Calculated properties

[rev-vdW-DF2] MgPtCu4 intermetallic (space group F-43m), In_Mg center, substituted fraction x = 1/4 (remark: doubtful: it includes the strain energy of another functional's geometry): substitution energy E_sub = 0.84 eV
[PET-OMat-S (machine-learned potential)] Pt5GaBi intermetallic (space group P4/mmm), Sn_Bi center, substituted fraction x = 1/4: substitution energy E_sub = -0.92 eV
[DFT-LDA] AgBS2 (space group R3c), As_S center (4-fold site), substituted fraction x = 1/12 (remark: doubtful: it includes the strain energy of another functional's geometry): substitution energy E_sub = 2.26 eV
[MACE-MPA-0 (machine-learned potential)] calcium manganese nickel arsenide (Ca2MnNi3As4) (space group C222), Bi_As center (site 1 of 3), substituted fraction x = 1/12: substitution energy E_sub = 1.51 eV
[DFT (PBEsol)] double perovskite Ca2NiWO6, Mn_Ni center, substituted fraction x = 1/4: substitution energy E_sub = -1.46 eV
[DFT (r2SCAN)] TaZnAl2 intermetallic (space group P4/mmm), Sn_Ta center, substituted fraction x = 1/8: substitution energy E_sub = 2.65 eV
[PET-OMat-S (machine-learned potential)] SrAgBiSe3 (space group P21/m), Sb substituting for Bi, 1 in 4: substitution energy E_sub = 0.39 eV
[r2SCAN+rVV10] RuAl6 intermetallic (space group Cmcm), Hg_Al center (site 3 of 3), substituted fraction x = 1/24: substitution energy E_sub = 0.97 eV
[DFT (PBEsol)] ordered YAs0.75Sb0.25 (space group Cmmm), Te_Sb center, substituted fraction x = 1/4: substitution energy E_sub = -1.04 eV
[SevenNet-0 (machine-learned potential)] lanthanum palladium phosphide (LaPd5P) (space group P4/mmm), Ba_La center, substituted fraction x = 1/4: substitution energy E_sub = 1.83 eV
[r2SCAN+rVV10] TaZn3 intermetallic (space group P6_3/mmc), Nb_Ta center (site 2 of 2), substituted fraction x = 1/12: substitution energy E_sub = -0.40 eV
[TM] NaLiPo (space group P4/nmm), Cd substituting for Li, 1 in 8 (remark: doubtful: it includes the strain energy of another functional's geometry): substitution energy E_sub = 2.09 eV
[PET-OMat-S (machine-learned potential)] ordered Sn0.5Si3Ge2.5C (space group R3m), Ga_Si center (site 5 of 6), substituted fraction x = 1/18: substitution energy E_sub = 0.31 eV
[DFT (PBEsol)] Ag2GeS3 (space group Cmc2_1), In_Ge center, substituted fraction x = 1/6: substitution energy E_sub = 0.04 eV
[optB86b-vdW] C15 TiCo2, Hf_Co center, substituted fraction x = 1/16 (remark: doubtful: it includes the strain energy of another functional's geometry): substitution energy E_sub = 1.11 eV
[DFT (r2SCAN)] In4Al2NP5 (space group Pm), Ge substituting for Al (site 2 of 2), 1 in 4: substitution energy E_sub = 1.85 eV
[PET-OMat-S (machine-learned potential)] Ta3ReS6Se2 (space group Cm), P substituting for Se, 1 in 4 (remark: doubtful: it includes the strain energy of another functional's geometry): substitution energy E_sub = 1.41 eV
[PET-OMat-S (machine-learned potential)] potassium silver aluminum fluoride (KAg2AlF6) (space group R-3), Hg_Al center, substituted fraction x = 1/4: substitution energy E_sub = 8.90 eV
[hybrid DFT (HSE06)] lanthanum palladium gold antimonide (La2Pd4AuSb3) (space group C222), Bi_Sb center (4-fold site), substituted fraction x = 1/9: substitution energy E_sub = 0.56 eV
[DFT (r2SCAN)] manganese selenide (MnSe) (space group Pmm2), Ag_Mn center (7-fold site), substituted fraction x = 1/12: substitution energy E_sub = 1.59 eV
[DFT (r2SCAN)] FeAl6 intermetallic (space group Cmcm), Ni_Fe center, substituted fraction x = 1/4: substitution energy E_sub = -0.09 eV
[DFT-LDA] strontium magnesium rhodium arsenide (Sr2MgRh4As3) (space group C222), Sn_As center (4-fold site), substituted fraction x = 1/9 (remark: doubtful: it includes the strain energy of another functional's geometry): substitution energy E_sub = 0.05 eV
[SCAN+rVV10] A15 Nb3Sn (space group Pm-3n), Mo substituting for Sn, 1 in 8 (remark: doubtful: it includes the strain energy of another functional's geometry): substitution energy E_sub = 0.57 eV
[DFT (PBEsol)] potassium strontium zinc sulfide (K2SrZn2S4) (space group C2/m), Sb_S center (3-fold site), substituted fraction x = 1/24: substitution energy E_sub = 2.85 eV
[PET-MAD-S 1.6 (machine-learned potential)] indium gallium aluminum arsenide (In4GaAl2As7) (space group Cm), Sb_As center (site 3 of 7), substituted fraction x = 1/21: substitution energy E_sub = 0.56 eV
[r2SCAN+SOC] Ru3Cu8 intermetallic (space group C2/m), Ag_Ru center (next to 11 Cu and 1 Ru), substituted fraction x = 1/9 (remark: doubtful: it includes the strain energy of another functional's geometry): substitution energy E_sub = -0.30 eV
[MACE-MPA-0 (machine-learned potential)] chalcopyrite CdGeP2 (space group I-42d), Br substituting for P, 1 in 16: substitution energy E_sub = 0.04 eV
[PET-OMAD-S+D3(BJ) (machine-learned potential)] ordered Rb0.8K0.2F (space group I4/m), Cs_Rb center, substituted fraction x = 1/12: substitution energy E_sub = 0.07 eV
[hybrid DFT (HSE06)] tungsten molybdenum chromium nitride (WMo2CrN4) (space group P-6m2), P_N center (next to 3 Mo and 3 W), substituted fraction x = 1/16 (remark: doubtful: the cells may differ in a second way, such as a distortion that only some of them made, so their differences needn't come from the stated change): substitution energy E_sub = 2.45 eV
[hybrid DFT (HSE06)] kyanite (Al2SiO5), W_Al center (site 1 of 4), substituted fraction x = 1/8: substitution energy E_sub = 6.49 eV
[DFT (r2SCAN)] Au2Cu intermetallic (space group I4/mmm), Pd_Au center, substituted fraction x = 1/18: substitution energy E_sub = -0.43 eV
[hybrid DFT (HSE06)] GeSiCSn (space group Pmc21), Sb substituting for Sn, 1 in 8: substitution energy E_sub = 0.94 eV